formula  system  theory  remark  reactant Ead (negative for exothermic adsorption) [eV]  reaction energy after byproduct desorption, relative to the separated reactants [eV]  net energy change for adsorption plus surface reaction, starting from separated reactants and excluding product desorption [eV]  desorption energy E_des of the gaseous product [eV]
α-cristobalite SiO2(101) at a hydroxyl coverage of 4.9 nm⁻² (one OH per silanol Si)  reaction O-WF3(OH)2* + H2O → O-WF2(OH)3* + HF (co-reactant's ligand exchange; following O-H* + WF6 → O-WF5* + HF and then O-WF5* + H2O → O-WF4(OH)* + HF and then O-WF4(OH)* + H2O → O-WF3(OH)2* + HF; the grafted W is bonded to one O of the surface), simulation cell of area 1.63 nm²  HSE06-D3(BJ)//r2SCAN+rVV10 with a ωB97M-V cluster correction  not checked against measurements  -0.82  0.41  -0.10  0.50